Task: estimate the r2SCAN-D4//ωB97X-D3(BJ) result for the gas-phase electron-impact dissociative ionization AsCl₂(NiPr₂) + e⁻ → NiPr₂⁺ (rearranged) + AsCl₂ + 2e⁻ (remark: not checked against measurements).
Answer: thermodynamic threshold (T = 0 K) 7.03 eV

Q: What does PBE0-D3(BJ)//ωB97X-D3(BJ) give for the gas-phase ion-pair formation e⁻ + ZrCl3(dmae) → ZrCl2(dmae)⁺ + Cl⁻ + e⁻ (dmae: 2-dimethylaminoethoxo) (remark: not checked against measurements)?
A: The thermodynamic threshold (T = 0 K) is 7.02 eV.

Q: What does B2GP-PLYP-D3(BJ)//ωB97X-D3(BJ) give for the gas-phase ion-pair formation e⁻ + Zr(NH2)(NMe2) → Zr(NH2)⁻ + NMe2⁺ (rearranged) + e⁻ (remark: not checked against measurements; a ground state's spin is unsure; spin-contaminated)?
A: The thermodynamic threshold (T = 0 K) is 9.20 eV.

Q: What does CCSD(T)//ωB97X-D3(BJ) give for the gas-phase dissociative electron attachment e⁻ + SiF3(NHtBu) → SiF2(NHtBu) + F⁻ (remark: not checked against measurements)?
A: The thermodynamic threshold (T = 0 K) is 3.75 eV.

Q: What does CCSD(T)//ωB97X-D3(BJ) give for the gas-phase ion-pair formation e⁻ + HiPr-fmd → CH3CHNHCHNCH(CH3)2⁺ + CH3⁻ + e⁻ (parent molecule: N,N'-diisopropylformamidine) (remark: not checked against measurements)?
A: The thermodynamic threshold (T = 0 K) is 9.13 eV.

Task: estimate the ωB97M-V//ωB97X-D3(BJ) result for the gas-phase dissociative ionization e⁻ + Co(CO)(NO)(NMe3) → Co(NO)(NMe3)⁺ + CO + 2 e⁻ (remark: not checked against measurements; spin-contaminated; a ground state's spin is unsure).
Answer: thermodynamic threshold (T = 0 K) 7.06 eV

Q: What does PBE0-D3(BJ)//ωB97X-D3(BJ) give for the gas-phase ion-pair formation e⁻ + Ir(iPr-amd)(C2H4) → Ir(iPr-amd)⁻ (rearranged) + C2H4⁺ + e⁻ (iPr-amd: N,N'-diisopropylacetamidinato) (remark: not checked against measurements; includes a large, rough spin-orbit shift; a ground state's spin is unsure)?
A: The thermodynamic threshold (T = 0 K) is 12.18 eV.

Task: estimate the B2GP-PLYP-D3(BJ)//ωB97X-D3(BJ) result for the gas-phase ion-pair formation e⁻ + WCl5(NEt2) → WCl5⁻ + NEt2⁺ (rearranged) + e⁻ (remark: not checked against measurements).
Answer: thermodynamic threshold (T = 0 K) 4.38 eV

Q: What does PBE0-D3(BJ)//ωB97X-D3(BJ) give for the gas-phase dissociative ionization e⁻ + AlCl2(NMe2) → AlCl2 + NMe2⁺ (rearranged) + 2 e⁻ (remark: not checked against measurements)?
A: The thermodynamic threshold (T = 0 K) is 9.66 eV.

Q: What does r2SCAN-D4//ωB97X-D3(BJ) give for the gas-phase dissociative ionization e⁻ + TaCl4(NMe2) → TaCl4 + NMe2⁺ (rearranged) + 2 e⁻ (remark: not checked against measurements)?
A: The thermodynamic threshold (T = 0 K) is 9.13 eV.

Task: estimate the PBE0-D3(BJ)//ωB97X-D3(BJ) result for the gas-phase dissociative electron attachment e⁻ + Mg(OH)(acac) → Mg(OH)⁻ + acac (acac: acetylacetonato) (remark: not checked against measurements).
Answer: thermodynamic threshold (T = 0 K) 3.90 eV

Task: estimate the CCSD(T)//ωB97X-D3(BJ) result for the gas-phase dissociative electron attachment e⁻ + Mo(acac) → Mo⁻ + acac (acac: acetylacetonato) (remark: not checked against measurements; a ground state's spin is unsure).
Answer: thermodynamic threshold (T = 0 K) 2.44 eV

Q: What does r2SCAN-D4//ωB97X-D3(BJ) give for heterolytic Sc–tBu cleavage of gas-phase Sc(tBu)Cl₂ by electron impact, yielding ScCl₂⁻ and the tert-butyl cation with the electron scattered (remark: not checked against measurements)?
A: The thermodynamic threshold (T = 0 K) is 7.87 eV.

Task: estimate the r2SCAN-D4//ωB97X-D3(BJ) result for the gas-phase dissociative ionization e⁻ + BMe2(NC4H8) → BMe2⁺ + NC4H8 + 2 e⁻ (ligand: pyrrolidino) (remark: not checked against measurements).
Answer: thermodynamic threshold (T = 0 K) 11.02 eV

Q: What does PBE0-D3(BJ)//ωB97X-D3(BJ) give for the gas-phase dissociative ionization e⁻ + Sn(dmae)2 → Sn(dmae) + dmae⁺ (rearranged) + 2 e⁻ (dmae: 2-dimethylaminoethoxo) (remark: not checked against measurements)?
A: The thermodynamic threshold (T = 0 K) is 8.63 eV.

Q: What does PBE0-D3(BJ)//ωB97X-D3(BJ) give for the gas-phase dissociative electron attachment e⁻ + Hf(SiCl3)(NMe2)3 → Hf(NMe2)3⁻ + SiCl3 (remark: not checked against measurements)?
A: The thermodynamic threshold (T = 0 K) is 3.39 eV.

Q: What does CCSD(T)//ωB97X-D3(BJ) give for the gas-phase dissociative electron attachment e⁻ + Se(NH2)(NEt2) → Se(NH2)⁻ + NEt2 (remark: not checked against measurements)?
A: The thermodynamic threshold (T = 0 K) is 0.60 eV.

Task: estimate the r2SCAN-D4//ωB97X-D3(BJ) result for the gas-phase dissociative ionization e⁻ + NbF5(OMe2) → NbF5 + Me2O⁺ + 2 e⁻ (remark: not checked against measurements).
Answer: thermodynamic threshold (T = 0 K) 10.42 eV

Task: estimate the B2GP-PLYP-D3(BJ)//ωB97X-D3(BJ) result for the gas-phase ion-pair formation e⁻ + In(OH)(Me-amd)2 → In(Me-amd)2⁺ + OH⁻ + e⁻ (Me-amd: N,N'-dimethylacetamidinato) (remark: not checked against measurements).
Answer: thermodynamic threshold (T = 0 K) 6.96 eV

Task: estimate the B2GP-PLYP-D3(BJ)//ωB97X-D3(BJ) result for the gas-phase dissociative electron attachment e⁻ + LaCp2Br → LaCp2 + Br⁻ (remark: not checked against measurements).
Answer: thermodynamic threshold (T = 0 K) 1.63 eV

Q: What does PBE0-D3(BJ)//ωB97X-D3(BJ) give for the gas-phase dissociative ionization e⁻ + ScPhCl2 → ScCl2 + Ph⁺ + 2 e⁻ (remark: not checked against measurements)?
A: The thermodynamic threshold (T = 0 K) is 11.70 eV.

Q: What does r2SCAN-D4//ωB97X-D3(BJ) give for the gas-phase dissociative electron attachment e⁻ + Mo(C2Me2)(CO)5 → Mo(CO)5⁻ + MeC≡CMe (C2Me2: 2-butyne) (remark: not checked against measurements)?
A: The thermodynamic threshold (T = 0 K) is -1.01 eV.

Q: What does CCSD(T)//ωB97X-D3(BJ) give for the gas-phase dissociative ionization e⁻ + Fe(allyl)2 → Fe(allyl)⁺ + allyl + 2 e⁻ (remark: not checked against measurements; some of this molecule's thresholds have a large triples correction; a ground state's spin is unsure)?
A: The thermodynamic threshold (T = 0 K) is 10.08 eV.

Task: estimate the ωB97M-V//ωB97X-D3(BJ) result for the gas-phase ion-pair formation e⁻ + WCl5(NMe3) → WCl5⁻ + NMe3⁺ + e⁻ (remark: not checked against measurements).
Answer: thermodynamic threshold (T = 0 K) 5.25 eV